{"formula": "ZrRuFeSn", "sg": "F-43m", "case": "+1.6% uniaxial strain along [110]", "xc": "rMS-RPBEl", "calculated E_gap [eV]": 0.26}